According to r²SCAN+rVV10, the etch step (*Si)(*SiH)2SiF + HCl(g) → (*Si)(*SiH)SiClF + *SiH2 (HCl breaking the Si-Si chain bond) on H-terminated Si(110) (one H per surface Si atom) (1.25 nm² cell) has a length of the newly formed Si–Cl bond in the product of 2.09 Å and a length of the newly formed Si–H bond in the product of 1.50 Å.
At the r²SCAN+rVV10 level, the etch step (*O)2Si(CH3)2 + HCl(g) → (*O)2SiCl(CH3) + CH4(g) (HCl replacing CH3) on amorphous SiO2 with 4.1 Si-CH3 per nm² (at the Si that starts bonded to O at 1.64, O at 1.65, C at 1.84 and C at 1.85 Å, whose 1.84 Å bond breaks, 1.45 nm² cell) (remark: may include the release of crowding strain; one patch of a glass that a learned potential made; one site of one small amorphous model) shows a length of the newly formed Si–Cl bond in the product of 2.06 Å.
According to r²SCAN+rVV10, the etch step (*Ge)(*GeCl)(*Si)SiCl + HCl(g) → (*Ge)(*GeCl)SiCl2 + *SiH (HCl breaking the Si-Si back bond) on 2×1-reconstructed Si0.5Ge0.5(100) surface, one Cl per dimer atom (1.22 nm² cell) (remark: one random arrangement of the alloy) has a length of the newly formed Si-Cl bond in the product of 2.05 Å and a length of the newly formed Si-H bond in the product of 1.49 Å.
At the r²SCAN+rVV10 level, the etch step (*N)3Si(NH2) + HCl(g) → (*N)2SiCl(NH2) + *NH (HCl breaking the Si-N back bond) on amorphous Si3N4 with 4.3 NH2 and 4.3 NH per nm² (at a site where one Si atom starts bonded to N at 1.73, N at 1.73, N at 1.79, N at 1.79 Å, 1.16 nm² cell) (remark: its edge-sharing tetrahedra may be unusually reactive; one patch of a glass that a learned potential made; one site of one small amorphous model; the surface is metastable, as it has a lower form) shows a length of the newly formed Si-Cl bond in the product of 2.15 Å and a length of the newly formed N-H bond in the product of 1.02 Å.